formula & system & functional & remark & closest lithium–sulfur distance, charge state -1 [Å] \\
\hline
stibnite Sb2S3 & interstitial lithium atom & r2SCAN+rVV10 & this charge state isn't settled & 2.31 \\